DFT results

Crystal	Space group	System	Functional	Remark	Overall energy of reaction per atom etched [eV]
F-terminated m-HfO2(-111) (18.3 F nm⁻²)	-	reaction Hf* + 4 F* + Hdmae(g) → Hf vacancy + HfF3(dmae)(g) + HF(g) (dmae = 2-dimethylaminoethoxide) at a top Hf atom (originally bonded to 6 F; already out on the surface, 6.3 Å from its lattice site), reconstructed surface, 1.31 nm² cell	rev-vdW-DF2//r2SCAN+rVV10	r2SCAN+rVV10 missed its lab check on which materials etch; the surface has many rebuilt forms, and lower ones may exist; the surface is metastable, as it has a lower form	1.77
β-ZrF4(100) slab with one ZrF4 unit added	-	reaction Zr* + 4 F* + CH3CN(g) → ZrF4(CH3CN)(g) at the added Zr atom (originally bonded to 6 F), surface area of 1.54 nm² per cell	HSE06-D3(BJ)//r2SCAN+rVV10	not checked against measurements	0.88
GaF3(01-12) at its fivefold site	-	reaction Ga* + 3 F* + SiBr4(g) → Ga vacancy + GaF2Br(g) + SiFBr3(g) at a top Ga atom (originally bonded to 5 F), surface area of 2.01 nm² per cell	r2SCAN+rVV10	this method missed its lab check on which materials etch	3.64
(111) surface of β-PbF2	-	reaction Pb* + 2 F* + 2 HNMe2(g) → Pb vacancy + Pb(NMe2)2(g) + 2 HF(g) at a top Pb atom (originally bonded to 7 F), surface area of 1.35 nm² per cell	HSE06-D3(BJ)//r2SCAN+rVV10	r2SCAN+rVV10 missed its lab check on which materials etch; may include a rearrangement of the surface; the vacancy's form may be peculiar to r2SCAN+rVV10	4.83
sixfold-coordinated site on the α-AlF3 (01-12) surface	-	reaction Al* + 3 F* + NH3(g) → Al vacancy + AlF3(NH3)(g) at a top Al atom (originally bonded to 6 F), surface area of 1.92 nm² per cell	ωB97M-V//r2SCAN+rVV10	not checked against measurements	3.73
SnF4(001)	-	reaction Sn* + 4 F* + 3 SiI4(g) → Sn vacancy + SnFI3(g) + 3 SiFI3(g) at a top Sn atom (originally bonded to 6 F), surface area of 1.65 nm² per cell	rev-vdW-DF2//r2SCAN+rVV10	r2SCAN+rVV10 missed its lab check on which materials etch	-0.21
LaCl3(10-10)	-	reaction La* + 3 Cl* + 3 CH3COOH(g) → La vacancy + La(CH3COO)3(g) + 3 HCl(g) at a top La atom (originally bonded to 8 Cl), surface area of 1.96 nm² per cell	rev-vdW-DF2//r2SCAN+rVV10	r2SCAN+rVV10 missed its lab check on which materials etch	4.03
bulk CuCl	F-43m	etch reaction CuCl(s) + NMe3(g) → CuCl(NMe3)(g)	ωB97M-V//r2SCAN+rVV10	only r2SCAN+rVV10 has a lab check's verdict	0.48
InF3(01-12)	-	reaction In* + 3 F* + 3 Htfac(g) → In vacancy + In(tfac)3(g) + 3 HF(g) (tfac = trifluoroacetylacetonate) at a top In atom (originally bonded to 6 F), surface area of 1.17 nm² per cell	RPBE//r2SCAN+rVV10	r2SCAN+rVV10 missed its lab check on which materials etch	2.69
MnCl2 (bulk)	R-3m	etch reaction MnCl2(s) + HNMe2(g) → MnCl(NMe2)(g) + HCl(g)	RPBE//r2SCAN+rVV10	only r2SCAN+rVV10 has a lab check's verdict	2.10
SrF2(111)	-	reaction Sr* + 2 F* + PEt3(g) → Sr vacancy + SrF2(PEt3)(g) at a top Sr atom (originally bonded to 7 F), surface area of 1.29 nm² per cell	r2SCAN+rVV10	not checked against measurements	5.94